We ran HSE06 on the F$_\text{O}$–Ge$_\text{Al}$ center in α-aluminum oxide (charge -1, spin 1/2, about C1 symmetry, nucleus: O with 4 Al at 1.87 to 1.98 Å, 2.89 Å from the atom with the most spin) (remark: this charge is never the stable one) and found that its a$_{iso}$(¹⁷O) is -66.0 MHz, its electron–nuclear dipolar coupling constant T for ¹⁷O (A∥ = A$_{iso}$ + 2T) is -5.68 MHz, its ¹⁷O nuclear quadrupole coupling e²Qq/h is 2.55 MHz, its nuclear quadrupole coupling asymmetry η is 0.53, its spin density integrated over the atom's Voronoi cell is 0.058 electrons and its site-projected net spin of s character (PAW sphere) is 0.007 electrons.
We ran r²SCAN on HSE06 geometries on the N$_\text{O}$–Nb$_\text{Zr}$ center in monoclinic zirconium dioxide (P2$_{1}$/c, No. 14) (charge +1, spin 1/2, on the O site with 3 Zr at a mean 2.09 Å, about C1 symmetry, nucleus: O with 1 Nb at 1.91 Å and 2 Zr at 2.18 to 2.26 Å, 2.66 Å from the atom with the most spin) (remark: this charge is never the stable one; in a test radical the isotropic part was over 25% off the all-electron value) and found that its a$_{iso}$(¹⁷O) is -18.2 MHz and its electron–nuclear dipolar coupling constant T for ¹⁷O (A∥ = A$_{iso}$ + 2T) is -11.7 MHz.